First-principles data

Within r²SCAN+U, CeO₉Rb₃U₂ (space group P3m1, trigonal) is found to have a shortest U–O bond length of 2.07 Å, a shortest Ce–O bond length of 2.22 Å and a shortest Rb–O bond length of 3.06 Å. Ba₂Ge₃In₆ (space group P6̄2m, hexagonal) was studied in r²SCAN, where its density of electronic states at ε_F equals 0.46 per eV per atom. IrRh₅Zr₂ (space group Pbam, orthorhombic) was studied in r²SCAN, where its ratio of absorption cross-section to particle volume for a small sphere suspended in water at wavelengths of 400 to 700 nm equals 11 μm²/μm³ and its ratio of absorption cross-section to particle volume for a small sphere suspended in water at wavelengths of 700 to 1350 nm equals 3.4 μm²/μm³. Within r²SCAN+U+rVV10, beta-CrI₆Tl₄ is found to have a dE_g/dP of -92.0 meV/GPa, a calculated volume deformation potential of the band gap a_V of 1.67 eV, a calculated slope of the minimum direct gap vs. ln(V/V_0) of 1.68 eV, a logarithmic derivative of the magnetic moment with respect to volume of 0.09 and a bulk modulus of elasticity of 18.1 GPa. MgPt₂Sb₂Ti (space group I4̄2d, tetragonal) was studied in r²SCAN, where its basal-plane hole effective mass equals 0.92 mₑ and its m_h* along c equals 0.63 mₑ. Within r²SCAN, AlNb₆V (space group Cmmm, orthorhombic) is found to have a shortest Nb–V bond length of 2.75 Å, a Nb–Nb nearest-neighbor distance of 2.81 Å and a shortest Nb–Al bond length of 2.82 Å. Within r²SCAN+rVV10, Ag₂Cl₆Li (space group P2₁/c, monoclinic) is found to have a V/N of 22.3 Å^3/atom. CuF₈Na₆ (space group I4/mmm, tetragonal) was studied in r²SCAN, where its N_v at 300 K equals 9.8e+20 per cm³, its energy separation to the next valence band of the same spin equals 1.17 eV and its depth of the opposite-spin valence-band top below the VBM equals 0.72 eV. Al₉Pd₂Sr (space group P6/mmm, hexagonal) was studied in r²SCAN, where its colour parameter L* equals 85, its CIELAB a* equals -1, its CIE 1976 b* coordinate equals -1 and its C*_ab equals 1. Within r²SCAN+rVV10, C₁₂H₁₂BrIO₂ (space group P1̄, triclinic) is found to have a magnitude of C_Q(Br) of 553 MHz and a highest-frequency Br NQR line of 277 MHz. Within r²SCAN+U, Mn2O(PO4)2 (space group Pnma) is found to have a m*_DOS (electrons) of 3.0 mₑ, an effective density of states at the conduction band edge at 300 K of 1.3e+20 per cm³, a separation between the lowest conduction band and the next one of the same spin of 0.00 eV, a hole effective mass of 10 mₑ, a valence band DOS mass of 5.1 mₑ and a N_v at 300 K of 2.9e+20 per cm³. OPaS₂Tl (space group P4/mmm, tetragonal) was studied in HSE06, where its calculated minimum direct band gap equals 2.35 eV, its calculated E_gap with SO coupling equals 1.99 eV and its calculated lowest direct bandgap including spin-orbit interaction equals 2.07 eV. MgNSc₃ (space group Pm, monoclinic) was studied in r²SCAN, where its shortest Sc–N bond length equals 2.20 Å, its Sc–Sc nearest-neighbor distance equals 3.06 Å and its shortest Sc–Mg bond length equals 3.18 Å. Within r²SCAN+rVV10 shifted to the HSE06 gap, S₄SnTe (space group C2/m, monoclinic) is found to have a calculated onset–gap separation (E_onset − E_gap) of 0.50 eV, a direct-transition absorption onset at α = 10 × 10⁴ cm⁻¹ of 2.02 eV, an optical absorption coefficient for vertical transitions at a wavelength of 589 nm of 27 per μm and a limiting efficiency of a 0.5-micrometre-thick solar cell based on the direct absorption spectrum of 18.4 %. Na₃Pu₂Se₆Y (space group C2/m, monoclinic) was studied in r²SCAN+rVV10, where its valence band edge splitting ΔE_v between spin channels equals 1.32 eV and its fully spin-polarised energy range at the bottom of the conduction band equals 0.92 eV. Within r²SCAN, F₈Rb₂W (space group Imm2, orthorhombic) is found to have a m_e* of 19.00 mₑ.